DFT results

## FePd2Pt9 (P4/mmm)
r²SCAN results
G: 77.8 GPa
elastic modulus: 211 GPa
Poisson ratio: 0.36
ρ_calc: 18.7 g cm⁻³
bulk modulus −V(∂P/∂V): 248 GPa
universal elastic anisotropy (A_U): 0.45

## SrMg2AuSn (I4mm)
r²SCAN results
imaginary dielectric function ε_2 (interband only) at 0.5 eV: 32
imaginary dielectric function ε_2 (interband only) at 0.75 eV: 14
imaginary dielectric function ε_2 (interband only) at 1 eV: 9.8
imaginary dielectric function ε_2 (interband only) at 1.25 eV: 12
imaginary dielectric function ε_2 (interband only) at 1.5 eV: 18
imaginary dielectric function ε_2 (interband only) at 2 eV: 23

## K4OSe (P2_1/c)
HSE06 results
calculated band-gap energy: 2.42 eV

## SbClF3 (Pm)
r2SCAN+rVV10 results
energy above the convex hull: 49 meV per atom
crystal binding energy relative to isolated atoms: 3.44 eV/atom
ρ_calc: 3.82 g cm⁻³
spin-orbit-corrected formation energy per atom: -2.075 eV/atom